Simulation summary

crystal & space group & system & theory & remark & result \\
\hline
diamond (carbon) & - & S substitutional neighboring the H interstitial, charge-state-specific ground-state geometry & DD-r2SCAN & - & V$_{rel}$ (q = +1, E$_{F}$ = VBM) 9.9 Å3; relaxation volume in charge state +1 with the Fermi level at the conduction band minimum 10.8 Å3; linear strain dependence of the formation energy under in-plane biaxial tension on (001), defect charge +1, Fermi level pinned at the valence band edge -518 meV/%; strain sensitivity of the defect formation energy under [110] uniaxial tensile stress, signed minimum over orientations (q = +1, Fermi level at VBM) -304 meV/%; maximum strain derivative of the defect formation energy over orientations, uniaxial tension along [110], charge state +1, Fermi level at the VBM -209 meV/% \\
alpha-quartz silicon(IV) oxide & - & As incorporated on the Si sublattice neighboring Ga incorporated on the Si sublattice, charge-state-specific ground-state geometry & r²SCAN & not checked against measurements & defect relaxation volume for q = 0 5.6 Å3; dE_f/dε for biaxial strain in the (001) plane, tension positive, q = 0 -17 meV/%; dE_f/dε for uniaxial stress ∥ [100] (ε > 0 in tension, q = 0, min. over orientations) -22 meV/%; strain derivative of the defect formation energy for uniaxial stress along [100] (tensile strain positive), charge state 0, maximum over defect orientations 14 meV/% \\
hexagonal lanthanum(III) oxide & P$\bar{3}$m1 & Ge incorporated on the La sublattice neighboring Hf incorporated on the La sublattice, charge-state-specific ground-state geometry & HSE06 & not checked against measurements & V$_{rel}$ (q = +2, E$_{F}$ = VBM) -4.5 Å3; relaxation volume in charge state +2 with the Fermi level at the conduction band minimum -2.9 Å3; linear strain dependence of the formation energy under in-plane biaxial tension on (001), defect charge +2, Fermi level pinned at the valence band edge 364 meV/%; strain sensitivity of the defect formation energy under [100] uniaxial tensile stress, signed minimum over orientations (q = +2, Fermi level at VBM) 60 meV/%; maximum strain derivative of the defect formation energy over orientations, uniaxial tension along [100], charge state +2, Fermi level at the VBM 65 meV/% \\
4H-carborundum & P6$_{3}$mc & N incorporated on the C sublattice neighboring S incorporated on the C sublattice, charge-state-specific ground-state geometry & DD-r2SCAN & the pair may not be bound; not checked against measurements & V$_{rel}$ (q = +2, E$_{F}$ = VBM) 7.6 Å3; relaxation volume in charge state +2 with the Fermi level at the conduction band minimum 8.6 Å3; linear strain dependence of the formation energy under in-plane biaxial tension on (001), defect charge +2, Fermi level pinned at the valence band edge -274 meV/%; strain sensitivity of the defect formation energy under [100] uniaxial tensile stress, signed minimum over orientations (q = +2, Fermi level at VBM) -120 meV/%; maximum strain derivative of the defect formation energy over orientations, uniaxial tension along [100], charge state +2, Fermi level at the VBM -102 meV/% \\